{"compound": "Sr2InSi", "space_group": "Amm2, orthorhombic", "method": "WC", "density of states N(E) averaged over approximately E_F ± 0.4 eV [states/eV per atom]": 0.434}
{"compound": "Pb3SnS2Te2", "space_group": "Cm, monoclinic", "method": "r2SCAN", "50th-percentile optical transition energy [eV]": 2.656}
{"compound": "Nb2Mo5W5", "space_group": "P2/m, monoclinic", "system": "m/n superlattice, m = 1, n = 1", "method": "HSE06", "E_form [eV/atom]": -0.06}
{"compound": "LiYbAg2SbP", "space_group": "P-3m1, trigonal", "system": "m/n superlattice, m = 2, n = 2", "method": "PET-OMat-S (machine-learned potential)", "single-crystal elastic constant C44 [GPa]": 25.71, "VRH Poisson's ratio": 0.343, "speed of sound (longitudinal, polycrystalline) [km s⁻¹]": 3.687, "isotropic aggregate V_S [km s⁻¹]": 1.805, "θ_D from the mean sound velocity [K]": 223.9}